amorphous SiO₂ film surface with an areal OH density of 4.1/nm², reaction [C2F3O2]* + Hf(NMe2)4 → NMe2* + [C2F3O2]Hf(NMe2)3 (Hf(NMe2)4 = tetrakis(dimethylamido)hafnium) at a full inhibitor layer of CF3COOH (bound by CF3COOH + OH* → C2O2F3* + H2O; 3.4 per nm²), surface cell area 1.45 nm²
functional: r2SCAN+rVV10
remark: not checked against measurements; one patch of a glass that a learned potential made; the by-product is still bonded; the slab has a lower form
reaction energy (from the separated reactants to an intermediate that still holds the by-product): -1.24 eV

greenockite (CdS), Li replacing Cd
functional: DD-RSH-CAM
remark: this method missed its lab check
transition level above valence band (+1/-1): 0.73 eV
transition level below conduction band (+1/-1): 2.08 eV

interstitial H in amorphous In-Ga oxide (In:Ga = 1:2)
functional: HSE06 hybrid DFT
remark: a learned potential made the glass; probably too shallow; leaves out levels buried in the valence band
standard deviation over sites of the filled Kohn-Sham level of H (charge -1): 0.18 eV

gaseous CuMe, name: methylcopper
functional: B2GP-PLYP-D3(BJ)//ωB97X-D3(BJ)
remark: not checked against measurements
vertical ionization energy: 8.82 eV
adiabatic ionization energy: 8.70 eV
vertical electron affinity: 0.31 eV
adiabatic electron affinity: 0.34 eV
anion vertical detachment energy: 0.38 eV

gaseous PdMe2(cod), cod: 1,5-cyclooctadiene
functional: ωB97M-V//PBE0-D3(BJ)
ground-state spin multiplicity: 1

gaseous Pt(CO)2(PF3), name: dicarbonyl(trifluorophosphine)platinum
functional: ωB97X-D3(BJ)
Hirshfeld charge on the Pt atom: 0.08 e
Hirshfeld charge on each carbonyl ligand: -0.04 e
Hirshfeld charge on the trifluorophosphine ligand: 0.00 e

rearranged form of hydroxylated hexagonal La2O3(0001), with OH, after replacing 2.5 OH per nm² by Cl, reaction OH(surface) + HCl(g) → Cl(surface) + H2O(g), 1.20 nm² cell
functional: RPBE//r2SCAN+rVV10
remark: not checked against measurements
mean reaction energy (from zero up to this coverage): -0.86 eV
mean reaction energy (from 0.8 per nm² up to this coverage): -0.77 eV

HfSi (Pnma), native Hf interstitial
functional: r2SCAN meta-GGA
remark: not checked against measurements; its lowest form is Hf on Si's site plus Si interstitial
effective formation energy (stoichiometric crystal at 300 °C): 8.04 eV
binding energy (positive if they attract) (Hf on Si's site and Si interstitial): 2.06 eV

N vacancy in the near-interface region of a SiO₂/Si₃N₄ heterostructure, 6.2 Å from interface 2 on the amorphous Si₃N₄ side, bonded to 3 Si atoms, EF at the valence-band top of amorphous Si₃N₄, relative to molecular N₂
functional: HISS
remark: one site in one model; not checked against measurements
formation energy (charge +2): 1.06 eV
formation energy (charge 0): 4.31 eV
formation energy (charge -1): 7.70 eV
formation energy (charge -2): 11.58 eV
formation energy (charge -3): 15.51 eV

gas-phase reaction WO2I → WO2 + I
functional: a collision-limit estimate on ωB97M-V//PBE0-D3(BJ) with Lindemann falloff
remark: not checked against measurements; spin-contaminated
log10 of an upper bound on the rate constant in s⁻¹ (300 °C, in 100 Pa of N2): -16.2

clean Ge(001)-(2×1) surface with Si as the topmost atomic layer, reaction Ge2H6(g) → GeH3* + GeH3* (dissociative adsorption; the two halves go to facing atoms of two dimer rows) at whichever two nearby dimer atoms give the lowest path (bare Si and bare Si), 2.56 nm² supercell
functional: r2SCAN+rVV10
Ge-Si distance at the transition state (a bond that the reaction forms, shorter of two): 2.72 Å
Ge-Si distance at the transition state (a bond that the reaction forms, longer of two): 3.16 Å
Ge-Ge distance at the transition state (a bond that the reaction breaks): 2.61 Å
lower bound on the transition state's imaginary frequency: 117 cm-1

Pd_5/θ-TaN(0001)-Ta (clean surface, Ta-terminated), most stable structure located, not reacted with the substrate
functional: RPBE
remark: the same calculation in r2SCAN+rVV10 missed its lab check; a larger cell may hold a lower, longer shape; this method wrongly makes the bulk metal magnetic
energy per atom relative to the bulk metal: -1.21 eV